DFT results

According to r²SCAN+D3(BJ), triclinic C₂₄H₁₅F₆O₈PSe₈ (P1̄) has a shear modulus (VRH average) of 7.52 GPa, an E_VRH of 19.58 GPa and a νH of 0.302. According to PET-OMat-S (machine-learned potential), orthorhombic Ta₃CoAu₂Zn₆ (Cmmm) (remark: not the ground state) has a wavenumber of the lowest-lying optical phonon at the Brillouin zone centre (negative if imaginary) of 54.84 cm-1. At the r2SCAN level, tetragonal CoNi₅Al₂ (I4/mmm) (using the Ni₅PtAl₂ cell parameters) shows a net spin moment of 0.38 μB/atom. At the r²SCAN+D3(BJ) level, trigonal Ti₂N₂S (P3̄m1) shows an electronic DOS in a window of about ±0.2 eV centered on the Fermi energy of 0.034 states/eV per atom. As measured, SiAs (C2/m) has a density of 3.76 g/cm³. At the r²SCAN+D3(BJ) level, rhombohedral SiAs (R3m) shows a mass density of 3.778 g cm⁻³, a mean nearest-neighbour distance of 2.358 angstrom, a lattice parameter a of 3.656 angstrom, a cell parameter along the c axis of 23.46 angstrom and an average distance from the As site to its 3 nearest neighbors of 2.371 angstrom. According to optPBE-vdW, orthorhombic Cr₃Al₂B₂ (Cmmm) (remark: not the ground state) has a net spin moment of 0.41 μB/atom. According to PBEsol, tetragonal Cs₂CrClBr₅ (I4mm) has an electronic DOS in a window of about ±0.2 eV centered on the Fermi energy of 1.019 states/eV per atom, a spin polarization near the Fermi level of 76.28 % and a max. atomic spin moment ms of 2.120 Bohr magnetons. At the r2SCAN level, tetragonal Hf₃Fe (P4/mmm) shows a ΔHf of -0.02 eV per atom. At the SevenNet-l3i5 (machine-learned potential) level, monoclinic Pb₄Cd₂Te₅Se (C2/m) (-3% (001) biaxial strain, out-of-plane dimension fixed) shows a strain energy per atom of 17.14 meV atom⁻¹ and a mean in-plane stress σ∥ (positive = tensile) of -3.058 GPa. According to HSE03, cubic La₆C₂SnSb (Fm3̄m) has a bulk elastic modulus of 67 GPa. According to HSE06, cubic HgSe₂ (Fm3̄m) has a calculated band gap Eg of 0.00 eV. At the r2SCAN level, trigonal CdMg₅SSe₅ (P3m1) shows a c33 of 80.98 GPa, a c44 of 15.73 GPa, a νH of 0.349, a speed of sound (longitudinal, polycrystalline) of 4.630 km/s, a transverse sound velocity vt of the polycrystalline aggregate of 2.228 km/s and a Debye temperature from elastic constants of 251.6 K.